DFT results

compound & method & remark & result \\
\hline
H-transfer step from adsorbed SiHCl₃ to the Mo(110) surface, SiHCl₃* → SiCl₃* + H* & harmonic transition-state theory on optB88-vdW//rev-vdW-DF2 & the same calculation in rev-vdW-DF2 missed its lab check on barriers; it probably has a faster way to split; the saddle is mainly another motion than the bond's breaking & log10 of the forward rate constant in s⁻¹ (200 °C) 11.0; log10 of the forward rate constant in s⁻¹ (300 °C) 11.3; log10 of the forward rate constant in s⁻¹ (400 °C) 11.4; log10 of the backward rate constant in s⁻¹ (300 °C, per site at unit coverages) -6.8; log10 of the reaction probability per collision from the gas (300 °C) -0.1 \\
F-transfer step from adsorbed PFO to the Ru(0001) surface, PFO* → PO* + F* & harmonic transition-state theory on optB88-vdW//rev-vdW-DF2 & the same calculation in rev-vdW-DF2 missed its lab check on barriers & log10 of the forward rate constant in s⁻¹ (200 °C) 4.9; log10 of the forward rate constant in s⁻¹ (300 °C) 6.4; log10 of the forward rate constant in s⁻¹ (400 °C) 7.5; log10 of the backward rate constant in s⁻¹ (300 °C, per site at unit coverages) 6.9 \\
the reaction CHCHCCHCHCHC* → CCHCHCHC* + C2H2* on Rh(111) & harmonic transition-state theory on r²SCAN+rVV10//rev-vdW-DF2 & the same calculation in rev-vdW-DF2 missed its lab check on barriers; the slab's lower magnetic state isn't used & log10 of the forward rate constant in s⁻¹ (200 °C) 1.9; log10 of the forward rate constant in s⁻¹ (300 °C) 4.0; log10 of the forward rate constant in s⁻¹ (400 °C) 5.5; log10 of the backward rate constant in s⁻¹ (300 °C, per site at unit coverages) 2.1 \\
H-transfer step from adsorbed CH₂CF₂ to the Ir(111) surface, CH₂CF₂* → CHCF₂* + H* & harmonic transition-state theory on rev-vdW-DF2 & this method missed its lab check on barriers & log10 of the forward rate constant in s⁻¹ (200 °C) 10.4; log10 of the forward rate constant in s⁻¹ (300 °C) 10.8; log10 of the forward rate constant in s⁻¹ (400 °C) 11.1; log10 of the backward rate constant in s⁻¹ (300 °C, per site at unit coverages) 8.5; log10 of the reaction probability per collision from the gas (300 °C) 0.0 \\